| formula | case | functional | remark | result |
|---|---|---|---|---|
| bare (110) face of molybdenum | reaction Mo(MeCp)(CO)2(NO) → O* + C8H7MoNO2* (Mo(MeCp)(CO)2(NO) = dicarbonyl(methylcyclopentadienyl)(nitrosyl)molybdenum) at a full inhibitor layer of bis(dimethylamino)dimethylsilane (bound by SiMe2(NMe2)2 → SiC6H17N2* + ½ H2; 2.0 per nm²), less one molecule per cell,, 1.54 nm² cell, gas at 10 Pa | transition-state theory on r²SCAN+rVV10 | not checked against measurements; from a constrained structure, not a true saddle; with estimated vibrations | log10 of the net turnover frequency in s⁻¹ at 150 °C, neglecting competing reactions 4.2; log10 of the net turnover frequency in s⁻¹ at 250 °C, neglecting competing reactions 4.2; log10 of the net turnover frequency in s⁻¹ at 350 °C, neglecting competing reactions 4.1 |
| amorphous In-Ga-Zn-O (In:Ga:Zn = 10:1:1) | Zn atom (bonded to 4 O at 1.91 to 2.13 Å), defect-free, quenched sample 1 | HSE06 on r²SCAN geometries | such values missed their lab check; a learned potential made the glass | ⁶⁷Zn quadrupole coupling constant (C_Q) 29.0 MHz |